{"compound": "first intermediate in the aqueous cleavage of the Si-O bond of Si(OSiH3)(OH)2-OSiH3 (a cluster model of SiO2) by water", "system": "6 further explicit waters, in pure water, associative path; at this point: adduct", "method": "B3LYP-D4/C-PCM", "Si-O distance (bond to the leaving group) [Å]": 1.802}
{"compound": "the first intermediate in the aqueous cleavage of the Si-N bond of Si(SiH3)(NH2)2-NHSiH3 (a cluster model of silicon-rich nitride) by HF with H3O⁺", "system": "3 further explicit waters, etchant at 1 mol/L, its parts already together, associative path; at this point: adduct", "method": "B3LYP-D4/C-PCM", "Si-O distance (new bond) [Å]": 1.868}
{"compound": "first TS in the aqueous-phase, HF-promoted hydrolysis of the Si-O bond of SiO2 modeled as the cluster Si(OSiH3)3-OH", "system": "3 further explicit waters, etchant at 1 mol/L, associative path; at this point: Si-O forms and 3 H transfers", "method": "B3LYP-D4/C-PCM", "Si-O distance (bond to the leaving group) [Å]": 1.719, "magnitude of the imaginary frequency [cm-1]": 443, "Si-O distance (forming bond) [Å]": 1.830, "angle between the forming bond and the bond to the leaving group [degrees]": 87}
{"compound": "reaction intermediate for Si–O bond cleavage by OH⁻ in the SiO2 cluster model Si(OH)F2-OSiH3 in aqueous solution", "system": "1 further explicit water, etchant at 1 mol/L, associative path; at this point: adduct", "method": "B3LYP-D4/C-PCM", "Si-O distance (bond to the leaving group) [Å]": 1.671}
{"compound": "second transition state in the aqueous cleavage of the Si-O bond of Si(OH)F2-OH by water", "system": "3 further explicit waters, in pure water, associative path; at this point: H transfer", "method": "B3LYP-D4/C-PCM", "Si-O distance (bond to the leaving group) [Å]": 1.673, "magnitude of the imaginary frequency [cm-1]": 538}
{"compound": "second intermediate in the aqueous cleavage of the Si-O bond of SiF3-OTi(OH)3 (a cluster model of a silicate of Ti) by H3PO4", "system": "3 further explicit waters, etchant at 1 mol/L, associative path; at this point: adduct", "method": "B3LYP-D4/C-PCM", "Si-O distance (bond to the leaving group) [Å]": 1.678}
{"compound": "intermediate in the aqueous cleavage of the Si-O bond of Si(CH3)2(OH)-OSi(OH)3 (a cluster model of a low-k organosilicate) by water (helped by NH3)", "system": "3 further explicit waters, etchant at 1 mol/L, associative path; at this point: adduct", "method": "B3LYP-D4/C-PCM", "Si-O distance (bond to the leaving group) [Å]": 1.680}
{"compound": "Si(C6H5)(OH)2-OSiH3(aq)", "system": "bond at the dash intact, prior to any attack", "method": "B3LYP-D4/C-PCM", "Si-O distance (bond to the leaving group) [Å]": 1.632}
{"compound": "the first intermediate in the aqueous cleavage of the Si-O bond of Si(OSiH3)2F-OSiH3 (a cluster model of SiO2) by acid hydrolysis with H3O⁺", "system": "3 further explicit waters, etchant at 1 mol/L, associative path; at this point: adduct", "method": "B3LYP-D4/C-PCM", "Si-O distance (bond to the leaving group) [Å]": 1.635}
{"compound": "the first intermediate in the aqueous cleavage of the Si-O bond of Si(OH)3-OSiH3 (a cluster model of SiO2) by H3PO4", "system": "6 further explicit waters, etchant at 1 mol/L, associative path; at this point: adduct", "method": "B3LYP-D4/C-PCM", "Si-O distance (bond to the leaving group) [Å]": 1.739}
{"compound": "the intermediate in the aqueous cleavage of the Si-O bond of Si(OSiH3)(OH)2-OSiH3 (a cluster model of SiO2) by water", "system": "no further explicit waters, etchant at 1 mol/L, associative path; at this point: adduct", "method": "B3LYP-D4/C-PCM", "Si-O distance (bond to the leaving group) [Å]": 1.716}
{"compound": "second transition state in the aqueous cleavage of the Si-O bond of SiF3-OSn(OH)3 (a cluster model of a silicate of Sn) by acid hydrolysis with H3O⁺", "system": "3 further explicit waters, etchant at 1 mol/L, associative path; at this point: 2 H transfers", "method": "B3LYP-D4/C-PCM", "remark": "a structure keeps a stray imaginary mode", "Si-O distance (bond to the leaving group) [Å]": 1.684, "magnitude of the imaginary frequency [cm-1]": 620}
{"compound": "TS1 for Si-O hydrolysis of SiF3-OSiH3 (SiO2 cluster model) in water", "system": "no further explicit waters, etchant at 1 mol/L, associative path; at this point: Si-O forms", "method": "B3LYP-D4/C-PCM", "Si-O distance (bond to the leaving group) [Å]": 1.596, "magnitude of the imaginary frequency [cm-1]": 49, "Si-O distance (forming bond) [Å]": 2.331, "angle between the forming bond and the bond to the leaving group [degrees]": 81}
{"compound": "the third transition state in the aqueous cleavage of the Si-O bond of Si(CH3)F2-OSiH3 (a cluster model of a low-k organosilicate) by acid hydrolysis with H3O⁺", "system": "3 further explicit waters, etchant at 1 mol/L, associative path; at this point: Si-O breaks and H transfer", "method": "B3LYP-D4/C-PCM", "Si-O distance (bond to the leaving group) [Å]": 2.045, "magnitude of the imaginary frequency [cm-1]": 413}
{"compound": "complex of TaH2(CH3O)3 with SiH3OCH3 formed when TaH(CH3O)4 and SiH4 exchange ligands in the gas phase", "system": "in the singlet electronic state", "method": "ωB97X-D3(BJ)", "Si-O distance (bond that the reaction forms) [Å]": 1.69, "Si-O Mayer bond order (bond that the reaction forms)": 0.89}
{"compound": "the second transition state in the aqueous cleavage of the Si-O bond of Si(CH3)(OH)2-OH (a cluster model of a low-k organosilicate) by acid hydrolysis with H3O⁺", "system": "3 further explicit waters, etchant at 1 mol/L, associative path; at this point: Si-O breaks and H transfer", "method": "B3LYP-D4/C-PCM", "Si-O distance (bond to the leaving group) [Å]": 2.280, "magnitude of the imaginary frequency [cm-1]": 306}